Relaxed structures from a DFT study of Ti on Ga's site at the Ga core of the 90° Shockley partial in GaAs (F-43m)

They can include metastable forms and reference structures, such as a clean host or a free molecule. Learned potentials proposed many of the starting structures, and made any amorphous part.

The defect in the dipole's cell (As288Ga287Ti, charge -1), relaxed in r2SCAN:
576
Lattice="19.6274 -19.6999 0.0151 21.968 19.6999 -0.0305 0 0 16.0337" pbc="T T T"
As 20.438 -16.825 0.028
Ga 22.725 -15.993 0.023
As 15.682 -13.536 0.019
As 22.624 -13.535 0.013
Ga 18.002 -12.712 0.018
Ga 24.901 -12.667 0.004
As 10.982 -10.256 0.025
As 17.97 -10.251 0.01
Ga 20.289 -9.433 0.006
As 20.324 -6.974 0.003
Ga 29.508 -6.197 0.006
Ga 8.602 -6.119 0.021
As 36.23 -3.787 -0.01
As 8.535 -3.663 0.019
As 29.566 -3.742 -0.007
Ga 3.823 -2.862 0.027
Ga 18.191 -2.868 -0.005
As 18.525 -0.423 -0.004
As 35.45 2.822 0.014
As 21.137 2.874 -0.01
Ga 23.471 3.709 -0.014
Ga 37.761 3.705 0.002
Ga 16.634 3.751 -0.006
As 30.603 6.101 0.022
As 16.706 6.187 -0.002
As 23.581 6.164 -0.007
Ga 19 6.995 -0.007
Ga 25.913 6.975 -0.003
Ga 32.941 6.954 0.002
As 19.021 9.442 -0.001
As 25.948 9.436 -0.002
Ga 14.431 10.213 0.015
Ga 21.321 10.266 -0.005
Ga 28.275 10.258 0.009
As 21.285 12.719 -0.003
As 28.253 12.722 -0.003
Ga 16.69 13.474 -0.01
Ga 23.589 13.544 -0.005
As 23.486 15.998 -0.006
Ga 18.854 16.801 -0.009
As 3.481 -0.41 0.104
Ga 1.144 0.418 0.056
Ti 8.043 0.429 0.103
Ga 30.596 3.612 0.064
As 14.406 12.649 0.053
Ga 31.879 -3.013 0.183
Ga 13.874 0.62 0.255
As 32.437 -0.626 0.676
Ga 11.615 0.59 1.293
As 34.71 -0.609 1.769
As 12.263 -3.596 1.867
As 28.773 -0.472 1.915
Ga 24.324 0.427 1.921
As 10.939 2.919 1.88
Ga 8.704 7.016 1.943
As 16.984 -16.82 2.029
Ga 19.287 -15.988 2.03
As 19.17 -13.535 2.02
As 26.039 -13.48 2
Ga 14.472 -12.752 2.023
Ga 21.474 -12.714 2.015
As 14.468 -10.269 2.014
As 21.438 -10.258 2.008
As 28.306 -10.254 1.984
Ga 30.616 -9.505 1.994
Ga 9.82 -9.394 2.033
Ga 16.801 -9.437 2.017
Ga 23.738 -9.427 2.006
As 30.606 -7.08 1.996
As 16.841 -6.968 2.018
As 23.767 -6.976 2
As 9.833 -6.904 2.021
Ga 19.177 -6.153 2.008
Ga 26.073 -6.171 1.992
Ga 12.187 -6.073 1.95
As 5.045 -3.66 2.034
As 19.305 -3.692 2.011
As 26.165 -3.715 1.984
Ga 35.106 -3.027 2.01
Ga 21.64 -2.855 1.993
Ga 28.47 -2.93 1.992
Ga 14.692 -2.817 1.977
As 21.966 -0.407 1.976
Ga 17.484 0.413 2.022
Ga 39.276 0.425 2
As 4.235 2.875 2.016
As 17.71 2.87 1.998
As 24.635 2.874 1.978
Ga 34.156 3.564 2.013
Ga 20.014 3.703 1.997
Ga 27.012 3.665 1.986
Ga 6.475 3.788 1.987
Ga 13.189 3.81 1.961
As 27.089 6.136 1.994
As 34.101 6.068 2
As 13.262 6.231 1.994
As 20.125 6.158 1.999
Ga 29.438 6.942 2.032
Ga 15.567 6.982 2.003
Ga 22.435 6.989 1.999
As 15.578 9.418 2.016
As 22.474 9.447 2.001
As 29.464 9.43 2.012
Ga 17.867 10.245 2.006
Ga 24.79 10.274 2.002
As 17.829 12.692 2.009
As 24.769 12.736 2.002
Ga 20.116 13.525 2.001
Ga 27.089 13.576 2.004
As 20.006 15.978 1.997
Ga 22.288 16.816 1.994
As 21.967 19.273 2.005
Ga 32.893 -6.302 2.1
Ga 7.37 -2.777 2.066
As 15.191 -0.4 2.052
Ga 4.667 0.426 2.097
As 31.705 2.767 2.118
As 32.856 -3.876 2.208
As 7.051 -0.32 2.273
Ga 31.028 0.384 2.39
As 11.737 -0.365 3.63
Ga 11.19 -2.756 3.912
As 38.077 -0.432 3.943
Ga 27.649 0.396 3.89
Ga 35.687 0.402 3.933
As 14.274 2.869 3.949
Ga 9.847 3.792 3.926
As 9.843 6.226 3.937
As 20.437 -16.826 4.034
Ga 22.726 -15.994 4.035
As 15.675 -13.55 4.023
As 22.615 -13.543 4.021
Ga 17.997 -12.723 4.021
Ga 24.901 -12.709 4.018
As 10.983 -10.268 4.03
As 17.97 -10.263 4.016
As 24.86 -10.266 4.01
Ga 27.158 -9.476 3.994
Ga 13.307 -9.399 4.011
Ga 20.288 -9.442 4.012
As 20.326 -6.984 4.007
As 27.155 -7.044 3.997
As 13.33 -6.911 3.989
Ga 29.466 -6.333 3.999
Ga 22.637 -6.151 4.001
Ga 15.683 -6.113 4.02
Ga 8.677 -6.003 4.031
As 29.456 -3.92 3.98
As 36.224 -3.758 4.044
As 22.755 -3.696 3.993
As 15.782 -3.646 4.028
As 8.706 -3.492 4.038
Ga 3.793 -2.874 4.026
Ga 25.07 -2.874 3.984
Ga 18.162 -2.848 4.012
As 3.441 -0.42 4.038
As 25.344 -0.422 3.961
Ga 1.122 0.417 4.021
Ga 14.037 0.396 4.041
Ga 20.864 0.424 4.012
As 28.149 2.824 4.013
As 35.413 2.85 4.006
As 21.151 2.875 3.996
As 7.563 2.996 4.004
Ga 16.571 3.685 3.994
Ga 23.486 3.703 3.988
Ga 37.75 3.69 3.993
As 16.677 6.14 4.005
As 23.596 6.165 3.996
Ga 32.942 6.938 4.013
Ga 12.133 7.014 3.997
Ga 18.976 6.967 4.002
Ga 25.929 6.986 3.997
As 12.127 9.44 4.001
As 19.008 9.42 4.007
As 25.972 9.456 4
Ga 14.437 10.195 4.029
Ga 21.307 10.254 4.005
Ga 28.304 10.299 4.009
As 21.272 12.709 4.006
As 28.311 12.785 4.003
Ga 16.682 13.492 4.021
Ga 23.574 13.534 4.002
As 23.463 15.988 3.998
Ga 18.844 16.816 3.995
As 18.513 -0.404 4.065
Ga 30.572 3.611 4.114
As 30.595 6.097 4.063
As 14.419 12.621 4.067
Ga 31.671 -3.047 4.206
Ga 8.048 0.603 4.354
As 31.145 -0.642 4.679
Ga 10.301 0.599 5.338
As 28.858 -0.632 5.743
As 10.941 2.922 5.906
As 16.955 -16.83 6.033
Ga 19.266 -16.002 6.034
As 19.157 -13.545 6.03
As 26.04 -13.501 6.03
Ga 14.507 -12.712 6.028
Ga 21.464 -12.725 6.026
As 21.427 -10.268 6.019
As 28.306 -10.264 5.996
As 14.487 -10.244 6.011
Ga 30.608 -9.485 6.021
Ga 9.82 -9.398 6.034
Ga 16.816 -9.428 6.018
Ga 23.727 -9.439 6.011
As 30.598 -7.059 6.027
As 16.855 -6.968 6.009
As 23.749 -6.991 6.008
As 9.831 -6.905 6.032
Ga 19.187 -6.152 6.01
Ga 26.055 -6.203 6.002
Ga 12.177 -6.057 6.008
As 26.118 -3.757 5.996
As 5.004 -3.701 6.022
As 19.316 -3.696 6.003
As 12.231 -3.569 6.003
Ga 28.418 -3.034 5.967
Ga 21.65 -2.861 6
Ga 35.058 -2.921 6.033
Ga 7.309 -2.81 6.025
As 34.751 -0.463 5.982
As 21.98 -0.414 6.006
Ga 24.3 0.437 5.985
Ga 39.235 0.411 5.968
As 4.231 2.878 6.026
As 17.69 2.867 6.003
As 24.619 2.882 6
Ga 13.229 3.716 5.967
Ga 20.009 3.69 5.997
Ga 26.98 3.694 5.993
Ga 34.232 3.678 6.048
Ga 6.493 3.76 6.031
As 20.12 6.15 6.004
As 34.154 6.144 6.017
As 13.255 6.165 5.986
As 27.079 6.156 6.008
Ga 8.706 6.999 5.959
Ga 15.553 6.964 6.012
Ga 22.434 6.977 6
Ga 29.425 6.968 6.045
As 15.572 9.405 6.032
As 22.469 9.435 6.005
As 29.459 9.447 6.022
Ga 17.864 10.234 6.011
Ga 24.785 10.256 6.005
As 17.831 12.681 6.017
As 24.754 12.715 6.003
Ga 20.112 13.534 6.007
Ga 27.069 13.546 6.001
As 20.003 15.99 6.003
Ga 22.287 16.826 6.001
As 21.968 19.284 5.989
Ga 32.893 -6.286 6.077
As 32.851 -3.861 6.146
Ga 14.64 -2.782 6.052
As 6.739 -0.407 6.148
Ga 4.464 0.415 6.074
Ga 17.319 0.421 6.063
As 31.898 2.829 6.123
As 14.925 -0.331 6.188
Ga 32.468 0.431 6.405
As 10.2 -0.392 7.641
Ga 10.818 -2.779 7.913
As 25.497 -0.421 7.926
Ga 27.895 0.409 7.877
Ga 9.873 3.772 7.926
As 20.428 -16.829 8.041
Ga 22.717 -15.999 8.038
As 15.679 -13.543 8.035
As 22.618 -13.542 8.029
Ga 17.997 -12.716 8.036
Ga 24.898 -12.681 8.02
As 10.983 -10.259 8.042
As 17.968 -10.255 8.027
As 24.868 -10.24 8.015
Ga 13.316 -9.423 8.017
Ga 20.286 -9.435 8.023
Ga 27.172 -9.449 8
As 20.323 -6.975 8.019
As 27.183 -7.007 8.008
As 13.358 -6.949 7.989
Ga 29.483 -6.226 8.025
Ga 8.598 -6.119 8.038
Ga 15.705 -6.142 8.015
Ga 22.637 -6.147 8.013
As 29.518 -3.786 8.009
As 36.208 -3.763 8.026
As 8.508 -3.663 8.04
As 15.833 -3.685 8.006
As 22.76 -3.688 8.009
Ga 3.813 -2.866 8.039
Ga 18.191 -2.867 8.011
Ga 25.081 -2.862 7.999
As 18.531 -0.422 8.008
As 38.2 -0.434 8.001
Ga 20.851 0.424 7.992
Ga 35.871 0.352 8.004
As 35.439 2.812 8.032
As 7.63 2.882 8.009
As 21.138 2.874 8.005
As 28.187 2.851 7.972
As 14.359 3.003 8.003
Ga 23.472 3.707 8.003
Ga 37.745 3.696 8.02
Ga 16.64 3.755 8.011
As 30.603 6.1 8.043
As 9.84 6.206 7.959
As 16.71 6.19 8.016
As 23.582 6.162 8.01
Ga 32.943 6.948 8.025
Ga 12.138 6.983 7.988
Ga 19.002 6.997 8.01
Ga 25.914 6.974 8.014
As 12.133 9.413 7.997
As 19.022 9.443 8.016
As 25.949 9.435 8.015
Ga 14.427 10.217 8.035
Ga 21.32 10.268 8.009
Ga 28.275 10.259 8.028
As 21.281 12.721 8.01
As 28.249 12.723 8.014
Ga 16.675 13.495 8.014
Ga 23.584 13.544 8.008
As 23.477 15.998 8.004
Ga 18.837 16.807 8.009
As 3.447 -0.416 8.112
Ga 1.108 0.412 8.056
Ga 7.915 0.403 8.098
Ga 30.595 3.611 8.088
As 14.398 12.654 8.075
Ga 31.804 -3.01 8.176
Ga 13.891 0.62 8.278
As 32.284 -0.658 8.576
Ga 11.649 0.608 9.31
As 12.248 -3.576 9.864
As 34.677 -0.522 9.931
Ga 24.324 0.425 9.941
As 10.969 2.928 9.911
As 16.978 -16.826 10.045
Ga 19.278 -15.992 10.044
As 19.168 -13.537 10.036
As 26.044 -13.502 10.007
Ga 14.471 -12.757 10.04
Ga 21.471 -12.716 10.031
As 14.47 -10.275 10.025
As 21.436 -10.26 10.024
As 28.307 -10.256 10
Ga 30.617 -9.501 10.011
Ga 9.82 -9.395 10.049
Ga 16.802 -9.438 10.032
Ga 23.734 -9.426 10.019
As 30.609 -7.076 10.014
As 16.843 -6.969 10.032
As 23.762 -6.977 10.016
As 9.832 -6.903 10.035
Ga 19.178 -6.152 10.025
Ga 26.067 -6.175 10.01
Ga 12.182 -6.059 9.958
As 19.307 -3.691 10.026
As 26.156 -3.72 10.006
Ga 21.642 -2.854 10.011
Ga 28.459 -2.935 10.011
Ga 35.105 -2.92 10.04
Ga 14.688 -2.811 9.99
As 28.748 -0.478 9.958
As 21.966 -0.406 9.994
Ga 17.501 0.413 10.039
Ga 39.284 0.418 10.014
As 4.239 2.872 10.025
As 17.714 2.871 10.015
As 24.636 2.872 9.996
Ga 34.17 3.548 10.043
Ga 20.017 3.702 10.014
Ga 27.013 3.664 10.005
Ga 6.492 3.756 9.986
Ga 13.21 3.82 9.982
As 27.09 6.135 10.012
As 34.103 6.058 10.021
As 13.27 6.239 10.013
As 20.127 6.158 10.014
Ga 8.703 7.013 9.959
Ga 15.573 6.99 10.02
Ga 22.436 6.989 10.014
As 15.58 9.426 10.034
As 22.473 9.447 10.016
As 29.465 9.428 10.031
Ga 17.868 10.252 10.02
Ga 24.788 10.272 10.017
As 17.829 12.698 10.021
As 24.764 12.733 10.016
Ga 20.115 13.529 10.015
Ga 27.083 13.57 10.022
As 20.007 15.979 10.008
Ga 22.287 16.815 10.008
As 21.974 19.272 10.02
Ga 32.888 -6.261 10.115
As 5.032 -3.668 10.051
Ga 7.353 -2.791 10.086
As 15.214 -0.4 10.067
Ga 4.654 0.423 10.094
As 31.715 2.747 10.131
Ga 29.44 6.938 10.053
As 32.859 -3.834 10.199
As 7.037 -0.337 10.229
Ga 31.022 0.361 10.371
As 11.768 -0.371 11.629
Ga 11.201 -2.76 11.925
Ga 27.632 0.4 11.918
Ga 35.829 0.4 11.911
Ga 9.855 3.801 11.941
As 20.437 -16.826 12.047
Ga 22.727 -15.996 12.044
As 15.684 -13.543 12.041
As 22.617 -13.543 12.034
Ga 18.002 -12.718 12.038
Ga 24.901 -12.704 12.016
As 10.983 -10.271 12.045
As 17.974 -10.259 12.032
As 24.861 -10.261 12.018
Ga 27.16 -9.472 12.007
Ga 13.309 -9.406 12.019
Ga 20.29 -9.439 12.028
As 20.326 -6.981 12.024
As 27.158 -7.04 12.013
As 13.334 -6.921 11.988
Ga 29.468 -6.326 12.014
Ga 15.685 -6.116 12.033
Ga 22.637 -6.15 12.02
Ga 8.68 -6.006 12.047
As 29.465 -3.914 11.998
As 36.239 -3.751 12.039
As 22.755 -3.695 12.014
As 15.787 -3.648 12.036
As 8.712 -3.497 12.049
Ga 3.796 -2.875 12.048
Ga 25.069 -2.876 12.007
Ga 18.164 -2.849 12.026
As 25.333 -0.423 11.988
As 38.184 -0.428 12.011
Ga 1.141 0.419 12.034
Ga 20.865 0.424 12.032
As 28.149 2.823 12.032
As 35.439 2.844 12.037
As 14.281 2.87 11.971
As 21.151 2.875 12.014
As 7.569 3.005 12.019
Ga 16.576 3.686 12.013
Ga 23.485 3.704 12.005
Ga 37.757 3.698 12.014
As 16.68 6.142 12.022
As 9.846 6.234 11.955
As 23.595 6.166 12.012
Ga 32.944 6.935 12.027
Ga 12.136 7.022 12.014
Ga 18.979 6.967 12.017
Ga 25.928 6.987 12.013
As 12.13 9.448 12.019
As 19.01 9.42 12.019
As 25.971 9.458 12.017
Ga 14.438 10.211 12.044
Ga 21.309 10.255 12.02
Ga 28.304 10.3 12.026
As 21.274 12.709 12.019
As 28.311 12.785 12.02
Ga 16.688 13.504 12.032
Ga 23.576 13.535 12.018
As 23.465 15.989 12.014
Ga 18.865 16.819 12.016
As 3.463 -0.418 12.055
As 18.517 -0.405 12.086
Ga 14.058 0.394 12.054
Ga 30.581 3.59 12.126
As 30.6 6.084 12.081
As 14.421 12.639 12.076
Ga 31.683 -3.037 12.209
Ga 8.068 0.612 12.305
As 31.178 -0.633 12.719
Ga 10.322 0.6 13.314
As 28.873 -0.618 13.757
As 34.83 -0.464 13.947
As 10.934 2.923 13.925
As 19.165 -13.539 14.046
As 26.036 -13.468 14.034
Ga 14.511 -12.709 14.042
Ga 21.471 -12.72 14.041
As 21.432 -10.263 14.035
As 14.487 -10.241 14.025
As 28.31 -10.25 14.011
Ga 30.613 -9.474 14.038
Ga 9.82 -9.401 14.048
Ga 16.817 -9.427 14.034
Ga 23.732 -9.436 14.025
As 16.855 -6.967 14.025
As 23.756 -6.987 14.025
As 30.608 -7.046 14.042
As 9.833 -6.911 14.047
Ga 19.187 -6.152 14.027
Ga 26.062 -6.197 14.019
Ga 12.189 -6.09 14.01
As 26.133 -3.751 14.016
As 5.013 -3.698 14.043
As 19.315 -3.696 14.02
As 12.264 -3.617 13.99
Ga 28.436 -3.018 13.982
Ga 21.648 -2.862 14.02
Ga 35.092 -2.927 14.03
Ga 7.324 -2.812 14.035
As 21.973 -0.414 14.029
Ga 24.29 0.44 14.007
Ga 39.32 0.422 14
As 4.229 2.879 14.038
As 17.689 2.865 14.023
As 24.618 2.884 14.017
Ga 13.223 3.717 13.982
Ga 20.008 3.69 14.015
Ga 26.979 3.697 14.007
Ga 6.473 3.802 14.027
As 20.12 6.15 14.021
As 34.157 6.149 14.034
As 13.256 6.166 14.001
As 27.077 6.159 14.025
Ga 8.709 7.013 13.973
Ga 15.553 6.965 14.025
Ga 22.433 6.978 14.017
As 15.574 9.407 14.044
As 22.469 9.436 14.022
As 29.459 9.444 14.037
Ga 17.868 10.23 14.024
Ga 24.785 10.258 14.021
As 17.84 12.675 14.024
As 24.755 12.717 14.02
Ga 20.121 13.529 14.026
Ga 27.072 13.547 14.019
As 20.019 15.983 14.022
Ga 22.301 16.824 14.024
As 22.029 19.285 14.026
As 16.971 -16.826 14.055
Ga 19.277 -15.996 14.054
Ga 32.904 -6.275 14.092
Ga 14.653 -2.793 14.063
As 6.788 -0.401 14.131
Ga 4.498 0.417 14.092
Ga 17.318 0.419 14.083
As 31.919 2.815 14.148
Ga 34.25 3.685 14.055
Ga 29.425 6.965 14.056
As 32.874 -3.843 14.155
As 14.924 -0.339 14.207
Ga 32.583 0.429 14.417
As 10.281 -0.518 15.578
Ga 10.895 -2.86 15.914
As 25.495 -0.418 15.941
Ga 27.891 0.414 15.882
Ga 35.934 0.38 15.929
Ga 9.843 3.786 15.933
As 24.877 -10.226 16.032
Ga 13.317 -9.426 16.035
Ga 27.183 -9.432 16.017
As 13.359 -6.956 16.008
As 27.203 -6.986 16.025
Ga 15.705 -6.146 16.033
Ga 22.64 -6.148 16.031
As 15.835 -3.689 16.025
As 22.762 -3.689 16.026
Ga 25.083 -2.86 16.013
As 38.24 -0.435 16.01
Ga 20.845 0.425 16.013
As 7.579 2.939 16.017
As 28.187 2.855 15.986
As 14.348 3 16.019
As 9.841 6.219 15.972
Ga 12.139 6.988 16.002
As 12.135 9.417 16.012
